| crystal | symmetry | system | method | remark | result |
|---|---|---|---|---|---|
| Li4Sc2BiSbS8 | P-1, no. 2 | - | LAK | doubtful: it includes the strain energy of another functional's geometry | heat of formation -1.38 eV per atom |
| Ga3PAsSb | P3m1, no. 156 | neutral antimony-on-arsenic antisite defect (Sb_As), 24-atom cell | DFT (PBE) | - | DOS within ~0.4 eV of EF 0.037 states/eV per atom |